Simulation summary

MgPd3O6 (Cmmm, #65) (wavelength: 193) was studied in HSE06 with independent particles, at long wavelengths, where its static refractive index (HSE06, independent-particle approximation) equals 2.85 and its long-wavelength birefringence in the independent-particle approximation with HSE06 bands equals 0.206. Within HSE06 with independent particles, at long wavelengths, IrAlSi6 (R-3) (wavelength: 193) is found to have a static refractive index (HSE06, independent-particle approximation) of 4.35 and a long-wavelength birefringence in the independent-particle approximation with HSE06 bands of 0.124. IrGaSi6 (R-3, #148) (wavelength: 193) was studied in HSE06 with independent particles, at long wavelengths, where its static refractive index (HSE06, independent-particle approximation) equals 4.39 and its long-wavelength birefringence in the independent-particle approximation with HSE06 bands equals 0.152. HfOS (P4/nmm, #129) (wavelength: 193) was studied in HSE06 with independent particles, at long wavelengths, where its static refractive index (HSE06, independent-particle approximation) equals 2.72 and its long-wavelength birefringence in the independent-particle approximation with HSE06 bands equals 0.062. Within HSE06 with independent particles, at long wavelengths, ThOS (P4/nmm, #129) (wavelength: 193) is found to have a static refractive index (HSE06, independent-particle approximation) of 2.46 and a long-wavelength birefringence in the independent-particle approximation with HSE06 bands of 0.070. Within HSE06 with independent particles, at long wavelengths, Fe2O3 (C2/m) (wavelength: 206) is found to have a static refractive index (HSE06, independent-particle approximation) of 2.15 and a long-wavelength birefringence in the independent-particle approximation with HSE06 bands of 0.051. Experimentally, Fe2O3 (haematite, R-3c) has a size of the birefringence of 0.28 (at 589 nm). Experimentally, Fe2O3 (hematite, R-3c) has a refractive index of 3.042 (at 589 nm). Within HSE06 with independent particles, at long wavelengths, zinc-blende GaP (F-43m) (wavelength: 689) is found to have a static refractive index (HSE06, independent-particle approximation) of 2.87 and a long-wavelength birefringence in the independent-particle approximation with HSE06 bands of 0.000. Measurements on it find a refractive index of 3.32. perovskite SrHfS3 (Pnma, #62) (wavelength: 248) was studied in HSE06 with independent particles, at long wavelengths, where its static refractive index (HSE06, independent-particle approximation) equals 2.58 and its long-wavelength birefringence in the independent-particle approximation with HSE06 bands equals 0.038. Within HSE06 with independent particles, at long wavelengths, LaBiMgSiO6 (P21, #4) (wavelength: 589) is found to have a static refractive index (HSE06, independent-particle approximation) of 2.10 and a long-wavelength birefringence in the independent-particle approximation with HSE06 bands of 0.029. Mn3TaO8 (P1, #1) (wavelength: 193) was studied in HSE06 with independent particles, at long wavelengths, where its static refractive index (HSE06, independent-particle approximation) equals 2.43 and its long-wavelength birefringence in the independent-particle approximation with HSE06 bands equals 0.178. Within HSE06 with independent particles, at long wavelengths, PtGaIrSiS2 (P21, #4) (wavelength: 248) is found to have a static refractive index (HSE06, independent-particle approximation) of 3.48 and a long-wavelength birefringence in the independent-particle approximation with HSE06 bands of 0.186. Zn4Al4Sb3AsTe4 (Pm) (wavelength: 248) was studied in HSE06 with independent particles, at long wavelengths, where its static refractive index (HSE06, independent-particle approximation) equals 2.84 and its long-wavelength birefringence in the independent-particle approximation with HSE06 bands equals 0.017. YAgO2 (P2/c) (wavelength: 193) was studied in HSE06 with independent particles, at long wavelengths, where its static refractive index (HSE06, independent-particle approximation) equals 2.04 and its long-wavelength birefringence in the independent-particle approximation with HSE06 bands equals 0.084. Within HSE06 with independent particles, at long wavelengths, cubic BaTiO3 (wavelength: 248) is found to have a static refractive index (HSE06, independent-particle approximation) of 2.23 and a long-wavelength birefringence in the independent-particle approximation with HSE06 bands of 0.000. Measurements on BaTiO3 (Pm-3m) find a refractive index of 2.4 (cubic perovskite, single crystal). Measurements on BaTiO3 (P4mm) find a size of the birefringence of 0.097 (single crystal, at 450 nm). Li2BaW2O8 (C2/c) (wavelength: 589) was studied in HSE06 with independent particles, at long wavelengths, where its static refractive index (HSE06, independent-particle approximation) equals 1.74 and its long-wavelength birefringence in the independent-particle approximation with HSE06 bands equals 0.044. calcite-type FeBO3 (wavelength: 193) was studied in HSE06 with independent particles, at long wavelengths, where its static refractive index (HSE06, independent-particle approximation) equals 1.99 and its long-wavelength birefringence in the independent-particle approximation with HSE06 bands equals 0.050. Experiment gives FeBO3 (R-3c) a refractive index of 2.1 (calcite type, single crystal, at 525 nm).